SrMg2H6 [P4/mmm], V_H^× defect (site 3 of 3), 72 atoms/cell / evGW0@r2SCAN / computed gap between filled and empty levels 2.505 eV
GeBi4STe6 [P-3m1], Sn_Bi defect (next to 6 Te), substitution level 1/12 / vdW-DF-cx (remark: doubtful: it includes the strain energy of another functional's geometry) / substitution energy 0.09 eV
SrMgPdSi2 [I-4m2], (100) slab, 8.5 Å slab / mBEEF (remark: doubtful) / density of states within about 0.2 eV of the Fermi level 0.418 states/eV per atom
Ti4AuAg [P4/mmm] / r2SCAN-L / density of states within about 0.4 eV of the Fermi level 0.784 states/eV per atom
BaAg2BSe4 [I-42m], V_Ag^× defect, 32 atoms/cell / r2SCAN+rVV10 / density of states within about 0.4 eV of the Fermi level 0.356 states/eV per atom
Ru2NiCuAl2 [P4mm], Ni_Al^× defect (8-fold site), 24-atom cell, μi = μi(pure element) / HSE06 (remark: doubtful: it includes the strain energy of another functional's geometry) / formation energy 1.99 eV
LiAgCu16 [C2/m] / r2SCAN / density 8.824 g/cm³ / mean distance to the nearest neighbour 2.500 Å / lattice constant a 8.458 Å / lattice constant b 7.687 Å / lattice constant c 7.222 Å / β of the conventional cell 114.9 °
ordered CuIn0.5Al0.5SSe [P1], Pb_In defect, substitution level 1/4 / N12 / computed widest gap near the Fermi level 0.651 eV / computed gap between filled and empty levels 0.000 eV
Au4Sn2Bi3 [C2/m], (110) slab, 7.9 Å slab / r2SCAN / work function 4.34 eV
CaCuAs [P-6m2], (11-20) slab, 10.2 Å slab / HSE06 / ionization energy 3.91 eV
Ni3AgCu2Al8 [Pm] / LDA (remark: doubtful: it includes the strain energy of another functional's geometry) / energy of mixing from Ag2CuAl4 and Ni2CuAl4 in the R3m structure 19.93 meV/atom
potassium sodium strontium chloride KNaSr$_2$Cl$_6$ [#146], rubidium at the potassium position, site fraction 1/4 / PET-OMat-S (machine-learned potential) / substitution energy 0.05 eV
CsNaHgTe2 [C2/m] / HSE06 / computed widest gap near the Fermi level 2.434 eV / computed gap between filled and empty levels 2.434 eV
Mo5Ag2 [I4/mmm], V_Ag^× defect, 35-atom simulation cell, Ag-rich chemical potentials / HSE06 (remark: doubtful: it includes the strain energy of another functional's geometry) / formation energy 0.30 eV
AgCu2AuSn2 [Cmcm], (010) slab, 18.9 Å slab / HSE06 (remark: doubtful: it includes the strain energy of another functional's geometry) / surface energy 0.62 J/m²
ordered Rb1.5K0.5NaBi [P3m1], Te_Bi defect (site 1 of 2), substitution level 1/8 / LDA (remark: doubtful) / net spin moment of the cell 0.000 μB / largest spin moment on one atom 0.000 μB
Ti6TlSnC2 [Fm-3m] / r2SCAN / volume 15.2 Å³ per atom
ordered AlAs0.4Sb0.6 [Cm] / r2SCAN / computed widest gap near the Fermi level 1.395 eV / computed gap between filled and empty levels 1.395 eV
InGaSe3 [P21/m], free-standing 2D crystal, 1L / LDA (remark: doubtful) / ionization energy 5.98 eV
LaYSc6 [P-6m2], Zr_Sc defect (site 2 of 2), Zr doping level: 5.56% / LDA / density of states within about 0.4 eV of the Fermi level 1.714 states/eV per atom
Sc2Te, thin (100)-oriented layer, about 8 Å thick, with hafnium in place of the outermost scandium / HSE06 / work function 3.74 eV
ordered In0.2Ga0.8P [I-4m2] / r2SCAN / formation energy -0.47 eV per atom
MoNi5 [Cmmm] / PBEsol / formation energy -0.06 eV per atom
YZr2Ga, thin (110)-oriented layer, ~8 Å thick, indexed on the ordered crystal's axes / HSE06 / work function 3.07 eV